Q: What does PBEsol give for randomly distributed Si vacancies in iron disilicide (FeSi₂) (space group P4/mmm) (6.2 per 100 lattice sites, or 9% of the Si sites, begun with parallel moments) (remark: not fully relaxed)?
A: The shortest distance from Fe to the nearest Fe is 2.27 Å, the shortest distance from Fe to the nearest Si is 2.19 Å and the shortest distance from Si to the nearest Si is 2.32 Å.